DFT results

Compound; System; Functional; Remark; Transition level above valence band of amorphous Si3N4 (+1/0) [eV]
N vacancy near the interface of SiO2 on Si3N4 (model 2); 0.4 Å from interface 2 in a-SiO2, coordinated by 3 Si; HISS; "one site in one model; a metastable level in HSE06; includes a wider rearrangement of the stack; the defect moves or rebonds away from this site; the same calculation in HSE06 missed its lab check"; 3.37